Computed values

With r2SCAN on HSE06 geometries, we obtain for the (Sc_Mg–Sc_Mg) defect complex in MgO (charge +1, spin 1/2, about D2h symmetry, nucleus: Sc with 6 O at 2.11 to 2.17 Å, part of the defect and with the most spin, mean of 2 alike) (remark: not checked against measurements) a CQ(⁴⁵Sc) of 1.76 MHz. Calculations on the (Sc_Si–Sc_Si) defect complex in 4H-SiC (4H polytype, charge -1, spin 1/2, on the quasi-cubic site of Si and the quasi-cubic site of Si, about C1 symmetry, nucleus: Sc with 4 C at 2.09 to 2.14 Å, part of the defect, 2.09 Å from the atom with the most spin) with r2SCAN on HSE06 geometries (remark: not checked against measurements) yield a CQ(⁴⁵Sc) of -11.8 MHz. With DD-PBE0 on HSE06 geometries, we obtain for the (Zr_Hf–Sc_Hf) defect complex in monoclinic HfO2 (charge 0, spin 1/2, about C1 symmetry, nucleus: Sc with 7 O at 2.06 to 2.33 Å, part of the defect, 2.19 Å from the atom with the most spin) (remark: not checked against measurements) a CQ(⁴⁵Sc) of -12.5 MHz. With PBEsol on HSE06 geometries, we obtain for the (Sc_Zr–Nb_Zr) defect complex in monoclinic ZrO2 (charge +1, spin 1/2, about C1 symmetry, nucleus: Sc with 7 O at 2.12 to 2.31 Å, part of the defect, 2.2 Å from the atom with the most spin) (remark: not checked against measurements; a lower, rearranged state exists) a CQ(⁴⁵Sc) of 13.0 MHz. With PBEsol on HSE06 geometries, we obtain for Sc on Hf's site next to Sr on Hf's site in HfZrO4 (Pc) (polar orthorhombic phase, Hf and Zr in alternate (001) planes, charge 0, spin 1/2, about C1 symmetry, nucleus: Sc with 7 O at 2.02 to 2.27 Å, part of the defect, 3.75 Å from the atom with the most spin) (remark: not checked against measurements; a lower, rearranged state exists) a CQ(⁴⁵Sc) of 19.9 MHz.